First-principles data

* monoclinic AlVO2(BO3) (space group P21/c): r2SCAN+U formation energy -2.78 eV per atom
* hexagonal AgAl3O5 (space group P-6m2): r²SCAN formation energy -2.69 eV per atom
* rhombohedral NiInGe (space group R3m): r²SCAN formation energy -0.08 eV per atom
* orthorhombic Nb2VO4 (space group Pbcn): r2SCAN+U formation energy -2.54 eV per atom
* cubic LuRu2Sn (space group Fm-3m): r²SCAN formation energy -0.43 eV per atom
* trigonal K3NaBi2 (space group P-3m1): optB86b-vdW formation energy -0.16 eV per atom
* triclinic BaIn2ZrSe6 (space group P-1): r²SCAN formation energy -1.32 eV per atom
* HfGeAs2 (space group Cmc21): r2SCAN+rVV10 formation energy -0.36 eV per atom
* LiTl2CuSiTe4 (space group C222): r2SCAN+rVV10 formation energy -0.34 eV per atom
* rhombohedral NiVO2 (space group R-3m): r2SCAN+U formation energy -1.65 eV per atom
* orthorhombic CoInF7 (space group Imm2): r2SCAN+U+rVV10 formation energy -2.15 eV per atom
* Mg2MnH7 (space group P42nm): r²SCAN formation energy -0.22 eV per atom